Q: What does PET-OMat-S (machine-learned potential) give for Fe13Ir3 (space group P4/mmm, No. 123)?
A: The bulk modulus K is 163 GPa.

Q: What does DFT (PBEsol) give for Sc2Al3SiGe (space group Cm, No. 8)?
A: The bulk modulus K is 97 GPa.

Task: estimate the DFT (PBEsol) result for MgTiAu4 (space group P4/mmm, No. 123).
Answer: bulk modulus K 143 GPa

Task: estimate the r2SCAN meta-GGA result for Pt2Ni2CuRu3 (space group I4mm).
Answer: bulk modulus K 261 GPa

Task: estimate the MACE-MPA-0 (machine-learned potential) result for In3Al2PSb4 (space group Cm, No. 8).
Answer: bulk modulus K 48 GPa

Task: estimate the PET-MAD-S 1.6 (machine-learned potential) result for Sc5ZrSb6 (space group C2/m, No. 12).
Answer: bulk modulus K 70 GPa

Q: What does MACE-MPA-0 (machine-learned potential) give for CdHgZn6Se8 (space group P-42m, No. 111)?
A: The bulk modulus K is 51 GPa.

Task: estimate the DFT (PBEsol) result for Pd2Ni6N (space group Fm-3m, No. 225).
Answer: bulk modulus K 224 GPa